TaNbN2 (space group Pmm2) / PET-OMat-S (machine-learned potential) / volume 11.0 Å³/atom
Hf2Ge2TeO (space group P4mm) / DFT (r2SCAN) / volume 18.2 Å³/atom